PET-MAD-S 1.6 (machine-learned potential) predicts that Sc5Ga3N8 (space group R-3m) has an elastic stiffness coefficient c44 of 100.2 GPa, a polycrystalline Poisson's ratio ν (Hill average) of 0.272, an aggregate compressional wave velocity V_P of 8.415 km s⁻¹, a polycrystalline transverse sound velocity of 4.710 km s⁻¹ and a Debye temperature derived from elastic moduli of 711.5 K. Stillinger-Weber (force field) predicts that Cd2Hg2SSe3 (space group P3m1) has an elastic stiffness coefficient c44 of 23.33 GPa, a polycrystalline Poisson's ratio ν (Hill average) of 0.295, an aggregate compressional wave velocity V_P of 3.623 km s⁻¹, a polycrystalline transverse sound velocity of 1.955 km s⁻¹ and a Debye temperature derived from elastic moduli of 216.1 K. PET-OMat-S (machine-learned potential) predicts that Sc3Pt2Sn3 (space group P-62m) has an elastic stiffness coefficient c44 of 52.46 GPa, a polycrystalline Poisson's ratio ν (Hill average) of 0.296, an aggregate compressional wave velocity V_P of 4.062 km s⁻¹, a polycrystalline transverse sound velocity of 2.186 km s⁻¹ and a Debye temperature derived from elastic moduli of 264.0 K. PET-MAD-S 1.6 (machine-learned potential) gives Zn2SnSiSb4 (space group I-4) an elastic stiffness coefficient c44 of 35.07 GPa, a highest phonon frequency at q = 0 for the cell used in the calculation of 323.5 cm⁻¹, a polycrystalline Poisson's ratio ν (Hill average) of 0.267, an aggregate compressional wave velocity V_P of 3.973 km s⁻¹, a polycrystalline transverse sound velocity of 2.240 km s⁻¹ and a Debye temperature derived from elastic moduli of 240.4 K. PBEsol predicts that TaCu2In (space group Fm-3m) has an elastic stiffness coefficient c44 of 75.34 GPa, a polycrystalline Poisson's ratio ν (Hill average) of 0.361, an aggregate compressional wave velocity V_P of 4.420 km s⁻¹, a polycrystalline transverse sound velocity of 2.062 km s⁻¹ and a Debye temperature derived from elastic moduli of 280.0 K. MACE-MPA-0 (machine-learned potential) gives Co5Al4Ge (space group P4/mmm) an elastic stiffness coefficient c44 of 124.1 GPa, a polycrystalline Poisson's ratio ν (Hill average) of 0.276, an aggregate compressional wave velocity V_P of 6.939 km s⁻¹, a polycrystalline transverse sound velocity of 3.859 km s⁻¹ and a Debye temperature derived from elastic moduli of 564.9 K. PET-OMat-S (machine-learned potential) gives HfTiCu (space group I4mm) an elastic stiffness coefficient c44 of 71.54 GPa, a polycrystalline Poisson's ratio ν (Hill average) of 0.304, an aggregate compressional wave velocity V_P of 4.433 km s⁻¹, a polycrystalline transverse sound velocity of 2.353 km s⁻¹ and a Debye temperature derived from elastic moduli of 304.1 K. MACE-MPA-0 (machine-learned potential) gives Mg2SrS3 (space group P-3m1) an elastic stiffness coefficient c44 of 42.41 GPa, a polycrystalline Poisson's ratio ν (Hill average) of 0.246, an aggregate compressional wave velocity V_P of 6.103 km s⁻¹, a polycrystalline transverse sound velocity of 3.541 km s⁻¹ and a Debye temperature derived from elastic moduli of 425.0 K. PBEsol gives Ti4CN2 (space group I4/mmm) an elastic stiffness coefficient c44 of 137.0 GPa, a polycrystalline Poisson's ratio ν (Hill average) of 0.260, an aggregate compressional wave velocity V_P of 9.100 km s⁻¹, a polycrystalline transverse sound velocity of 5.184 km s⁻¹ and a Debye temperature derived from elastic moduli of 776.9 K. PET-MAD-S 1.6 (machine-learned potential) predicts that Cs2AuCl (space group R3m) has an elastic stiffness coefficient c44 of 8.92 GPa, a polycrystalline Poisson's ratio ν (Hill average) of 0.324, an aggregate compressional wave velocity V_P of 1.955 km s⁻¹, a polycrystalline transverse sound velocity of 0.998 km s⁻¹ and a Debye temperature derived from elastic moduli of 94.15 K. PET-OMAD-S (machine-learned potential) gives Cd2SeTe (space group P3m1) an elastic stiffness coefficient c44 of 11.77 GPa, a polycrystalline Poisson's ratio ν (Hill average) of 0.364, an aggregate compressional wave velocity V_P of 3.292 km s⁻¹, a polycrystalline transverse sound velocity of 1.524 km s⁻¹ and a Debye temperature derived from elastic moduli of 162.5 K. HSE06 gives MnGaAl2 (space group I4/mmm) (remark: doubtful) an elastic stiffness coefficient c44 of 40.73 GPa, a polycrystalline Poisson's ratio ν (Hill average) of 0.217, an aggregate compressional wave velocity V_P of 5.390 km s⁻¹, a polycrystalline transverse sound velocity of 3.242 km s⁻¹ and a Debye temperature derived from elastic moduli of 423.9 K. MACE-MPA-0 (machine-learned potential) gives Pt5Sn2 (space group P4/mmm) an elastic stiffness coefficient c44 of 49.43 GPa, a polycrystalline Poisson's ratio ν (Hill average) of 0.367, an aggregate compressional wave velocity V_P of 3.709 km s⁻¹, a polycrystalline transverse sound velocity of 1.698 km s⁻¹ and a Debye temperature derived from elastic moduli of 217.3 K. PET-OMat-S (machine-learned potential) predicts that Ba4MnZn3Ge4 (space group I-42m) has an elastic stiffness coefficient c44 of 14.86 GPa, a polycrystalline Poisson's ratio ν (Hill average) of 0.255, an aggregate compressional wave velocity V_P of 3.262 km s⁻¹, a polycrystalline transverse sound velocity of 1.871 km s⁻¹ and a Debye temperature derived from elastic moduli of 206.1 K. PET-MAD-S 1.6 (machine-learned potential) predicts that RbNaTeCl6 (space group P312) has an elastic stiffness coefficient c44 of 6.47 GPa, a polycrystalline Poisson's ratio ν (Hill average) of 0.338, an aggregate compressional wave velocity V_P of 2.651 km s⁻¹, a polycrystalline transverse sound velocity of 1.311 km s⁻¹ and a Debye temperature derived from elastic moduli of 135.8 K. MACE-MPA-0 (machine-learned potential) predicts that In3Ga2P2As3 (space group R3m) has an elastic stiffness coefficient c44 of 22.50 GPa, a polycrystalline Poisson's ratio ν (Hill average) of 0.310, an empirically predicted hardness H_V of 3.865 GPa, an aggregate compressional wave velocity V_P of 4.363 km s⁻¹, a polycrystalline transverse sound velocity of 2.288 km s⁻¹ and a Debye temperature derived from elastic moduli of 256.6 K. SevenNet-0 (machine-learned potential) gives Ta5Rh2 (space group I4/mmm) an elastic stiffness coefficient c44 of 33.20 GPa, a polycrystalline Poisson's ratio ν (Hill average) of 0.445, an aggregate compressional wave velocity V_P of 3.986 km s⁻¹, a polycrystalline transverse sound velocity of 1.256 km s⁻¹ and a Debye temperature derived from elastic moduli of 164.6 K. PET-OMat-S (machine-learned potential) gives TaW2N3 (space group R32) an elastic stiffness coefficient c44 of 133.7 GPa, a polycrystalline Poisson's ratio ν (Hill average) of 0.295, an aggregate compressional wave velocity V_P of 6.038 km s⁻¹, a polycrystalline transverse sound velocity of 3.258 km s⁻¹ and a Debye temperature derived from elastic moduli of 493.1 K. PET-OMat-S (machine-learned potential) gives SrCaO2 (space group I4_1/amd) an elastic stiffness coefficient c44 of 61.49 GPa, a polycrystalline Poisson's ratio ν (Hill average) of 0.227, an aggregate compressional wave velocity V_P of 6.492 km s⁻¹, a polycrystalline transverse sound velocity of 3.857 km s⁻¹ and a Debye temperature derived from elastic moduli of 505.4 K. optPBE-vdW predicts that Zn6SnO8 (space group Fm-3m) has an elastic stiffness coefficient c44 of 69.85 GPa, a polycrystalline Poisson's ratio ν (Hill average) of 0.329, an aggregate compressional wave velocity V_P of 5.679 km s⁻¹, a polycrystalline transverse sound velocity of 2.868 km s⁻¹ and a Debye temperature derived from elastic moduli of 427.4 K. PBEsol gives CsLaTe2 (space group R3m) an elastic stiffness coefficient c44 of 14.44 GPa, a polycrystalline Poisson's ratio ν (Hill average) of 0.283, an aggregate compressional wave velocity V_P of 2.896 km s⁻¹, a polycrystalline transverse sound velocity of 1.592 km s⁻¹ and a Debye temperature derived from elastic moduli of 152.3 K. PET-MAD-S 1.6 (machine-learned potential) gives K2CdSnBr6 (space group R3) an elastic stiffness coefficient c44 of 8.08 GPa, a polycrystalline Poisson's ratio ν (Hill average) of 0.359, an aggregate compressional wave velocity V_P of 2.957 km s⁻¹, a polycrystalline transverse sound velocity of 1.386 km s⁻¹ and a Debye temperature derived from elastic moduli of 142.6 K. MACE-MPA-0 (machine-learned potential) gives Cu4P (space group I4/m) an elastic stiffness coefficient c44 of 41.96 GPa, a polycrystalline Poisson's ratio ν (Hill average) of 0.397, an aggregate compressional wave velocity V_P of 4.629 km s⁻¹, a polycrystalline transverse sound velocity of 1.917 km s⁻¹ and a Debye temperature derived from elastic moduli of 281.4 K. PBEsol gives FeNi2ZnN (space group P4/mmm) an elastic stiffness coefficient c44 of 73.24 GPa, a largest local spin magnetic moment μ_spin of 1.257 μ_B, a polycrystalline Poisson's ratio ν (Hill average) of 0.320, an aggregate compressional wave velocity V_P of 6.249 km s⁻¹, a polycrystalline transverse sound velocity of 3.217 km s⁻¹ and a Debye temperature derived from elastic moduli of 494.4 K. PET-MAD-S 1.6+D3(BJ) (machine-learned potential) predicts that CuAu-ordered CuInS2 (space group P-4m2) has an elastic stiffness coefficient c44 of 32.58 GPa, a polycrystalline Poisson's ratio ν (Hill average) of 0.360, an aggregate compressional wave velocity V_P of 4.664 km s⁻¹, a polycrystalline transverse sound velocity of 2.180 km s⁻¹ and a Debye temperature derived from elastic moduli of 265.5 K. Experiment gives CuInS2 (chalcopyrite, I-42d) a Debye temperature of 273 K (low-temperature limit, T to 0 K). PET-MAD-S 1.6 (machine-learned potential) gives Na3ClF2 (space group P-3m1) an elastic stiffness coefficient c44 of 30.32 GPa, a polycrystalline Poisson's ratio ν (Hill average) of 0.247, an aggregate compressional wave velocity V_P of 5.327 km s⁻¹, a polycrystalline transverse sound velocity of 3.087 km s⁻¹ and a Debye temperature derived from elastic moduli of 412.4 K. PET-OMat-S (machine-learned potential) predicts that Mg3Zn3S4Te2 (space group P3m1) has an elastic stiffness coefficient c44 of 15.75 GPa, a polycrystalline Poisson's ratio ν (Hill average) of 0.318, an aggregate compressional wave velocity V_P of 4.553 km s⁻¹, a polycrystalline transverse sound velocity of 2.354 km s⁻¹ and a Debye temperature derived from elastic moduli of 268.8 K. PET-OMat-S (machine-learned potential) gives Cd3Mg3S2Se4 (space group P-3m1) an elastic stiffness coefficient c44 of 34.85 GPa, a polycrystalline Poisson's ratio ν (Hill average) of 0.267, an aggregate compressional wave velocity V_P of 4.681 km s⁻¹, a polycrystalline transverse sound velocity of 2.640 km s⁻¹ and a Debye temperature derived from elastic moduli of 315.1 K. PET-OMat-S (machine-learned potential) predicts that CdZn3O4 (space group R-3m) has an elastic stiffness coefficient c44 of 51.05 GPa, a polycrystalline Poisson's ratio ν (Hill average) of 0.348, an aggregate compressional wave velocity V_P of 5.587 km s⁻¹, a polycrystalline transverse sound velocity of 2.700 km s⁻¹ and a Debye temperature derived from elastic moduli of 405.9 K. PET-OMAD-S (machine-learned potential) gives W5NbAl2 (space group P-4m2) an elastic stiffness coefficient c44 of 93.98 GPa, a polycrystalline Poisson's ratio ν (Hill average) of 0.283, an aggregate compressional wave velocity V_P of 5.178 km s⁻¹, a polycrystalline transverse sound velocity of 2.848 km s⁻¹ and a Debye temperature derived from elastic moduli of 379.2 K. PET-MAD-S 1.6 (machine-learned potential) gives Mg2HgZnTe4 (space group P-4m2) an elastic stiffness coefficient c44 of 20.93 GPa, a polycrystalline Poisson's ratio ν (Hill average) of 0.328, an aggregate compressional wave velocity V_P of 3.358 km s⁻¹, a polycrystalline transverse sound velocity of 1.698 km s⁻¹ and a Debye temperature derived from elastic moduli of 177.1 K. MACE-MPA-0 (machine-learned potential) predicts that Ni3GaSi2 (space group P6/mmm) has an elastic stiffness coefficient c44 of 72.80 GPa, a polycrystalline Poisson's ratio ν (Hill average) of 0.264, an aggregate compressional wave velocity V_P of 6.710 km s⁻¹, a polycrystalline transverse sound velocity of 3.801 km s⁻¹ and a Debye temperature derived from elastic moduli of 530.1 K.